First-principles data

## ordered Cs1.5K0.5AgBi [Pm]
PBEsol results
volume per atom: 40.0 Å³ per atom

## BiSbTe3 [P2/m], two-dimensional crystal, 1 layer
HSE06 results
calculated min. direct gap: 1.372 eV

## ordered HfGe0.5Si1.5N4 [Pm]
PBEsol results
remark: doubtful
hole effective mass mh* harmonically averaged over directions: 1.521 mₑ

## Co2Pd(11-20) [P-3m1], 6.6 Å film
PBE results
vacuum work function: 4.54 eV

## NbAl12 [Im-3]
SCAN results
DOS near EF (about ±0.4 eV): 0.445 states/eV per atom

## HfZrTiN3 [P3m1], Nb_Ti defect, 1 in 4
PBEsol results
energy of substitution: 1.26 eV

## ordered ScAuSn0.5Ge0.5 [P-4m2], V_Sc (q = 0) defect (site 1 of 2), 24-atom cell, from the pure elements
PET-OMat-S (machine-learned potential) results
formation energy E_f: 2.99 eV

## NbSiC2 [P63mc]
vdW-DF-C09 results
DOS near EF (about ±0.4 eV): 0.394 states/eV per atom

## chalcopyrite CdGeAs2(110), 4.2 Å film
r²SCAN results
electron affinity (EA): 4.38 eV

## C14 HfAl2, Zr_Hf defect, 1 in 12
PBEsol results
DOS near EF (about ±0.4 eV): 0.356 states/eV per atom

## CsCl-type RuAl
LDA results
heat of formation: -0.64 eV/atom
experiment: formation enthalpy = -120 kJ/mol

## NaH [I4/mmm], H_i (q = 0) defect, under +1% of biaxial strain in the (001) plane, 32-atom cell
LDA results
net magnetic moment of the simulation cell (spin only): 1 μ_B
maximum spin magnetic moment on a single atom: 0.220 μ_B

## MoSiC2 [P63mc], (11-20) surface, 6.2 Å film
PBE results
vacuum work function: 4.75 eV

## NaAgAu2F8 [I422]
PBEsol+D3(BJ) results
elastic-constant Debye temperature TD: 221.6 K

## ordered In0.5Ga0.5Se [P3m1], two-dimensional crystal, 3 layers
HSE06@PBE results
calculated min. direct gap: 1.461 eV

## SnGe3 [R3m], (11-20) surface, 6.3 Å film, hydrogen-capped
MACE-MPA-0 (machine-learned potential) results
excess energy per unit surface area vs. the bulk and free H2 molecules: 0.343 J m-2

## HfSiC2(11-20) [R3m], 9.9 Å film
WC results
remark: doubtful: it includes the strain energy of another functional's geometry
E_surf: 1.71 J m-2

## TlGaSSe, two-dimensional crystal
PBE+D3(BJ) results
remark: doubtful
ionization energy: 5.28 eV

## MgCdCl4 [C2/m]
HSE06 results
calculated min. direct gap: 5.505 eV

## SrAu2Se4 [I41/a], Se_Au (q = 0) defect, 28-atom cell
LDA results
mean radial displacement of the defect's first coordination shell (positive outward): 0.098 angstrom
maximum host-atom displacement Δr_max: 0.118 angstrom

## ordered AlSe0.5S0.5(100) [Pmn21], 9.4 Å film
PBE results
electron affinity (EA): 4.13 eV

## Sc10InGaN12 [C2/m]
PBE results
density: 4.809 g/cc
nearest-neighbor distance averaged over all atoms: 2.232 angstrom
a-axis lattice constant: 11.09 angstrom
cell length b: 6.397 angstrom
unit-cell edge length c: 9.536 angstrom
lattice angle β of the conventional cell: 125.0 degrees

## TiNbC2(10-10) [R-3m], 4.5 Å film
r²SCAN results
vacuum work function: 4.16 eV

## Bi4Sb2Te6S3, two-dimensional crystal
vdW-DF-C09 results
ionization energy: 5.42 eV